Cl9Cs3W2 (R3m); r2SCAN+U; formation enthalpy -1.66 eV atom⁻¹ [experiment: Cl9Cs3W2 (phase not stated): formation enthalpy = -2507 kJ/mol (298 K, combustion and solution calorimetry)]
As3SbTa4 (C2), non-spin-polarized; DFT (r2SCAN); formation enthalpy -0.42 eV atom⁻¹
K2CoMnS4 (I-4); DFT (r2SCAN); formation enthalpy -0.96 eV atom⁻¹
AsCd2LaO6 (Cmc2_1); DFT (r2SCAN); formation enthalpy -1.99 eV atom⁻¹